1. ZrSSe (Se-Zr-S from the bottom) on ZrSe₂ bilayer in AbC AbC stacking, sites lettered from the bottom, anions in capitals, strained to a common lattice: optB86b-vdW (remark: not checked against measurements) valence band edge E_v relative to the vacuum above the top surface -5.604 eV, conduction-band minimum (CBM) measured from the upper-surface vacuum level -5.324 eV